Computed values

## zinc-blende cobalt(II) oxide in F-43m, element: Co
r²SCAN+U results
Co EFG Vzz: -0.28 10²¹ V/m²
EFG asymmetry parameter η at Co: 0.00
⁵⁹Co quadrupole coupling constant: 2.88 MHz
highest ⁵⁹Co NQR frequency: 0.62 MHz

## Cs3CoF6 in P-1, element: Co
r²SCAN+U results
Co EFG Vzz: 22.58 10²¹ V/m²
EFG asymmetry parameter η at Co: 0.07
⁵⁹Co quadrupole coupling constant: 229.3 MHz
highest ⁵⁹Co NQR frequency: 49.11 MHz